WC run on Pd₄Mg₃Al [P4/mmm], P4/mmm ordered phase, 33% dissimilar pairs (remark: doubtful: it includes the strain energy of another functional's geometry) finished: energy relative to the Im-3m order = -7.267 meV/atom
PET-OMat-S (machine-learned potential) run on V₄MnMo₃ [P4/mmm], P4/mmm ordered phase, 50% dissimilar pairs finished: energy relative to the Im-3m order = -4.323 meV/atom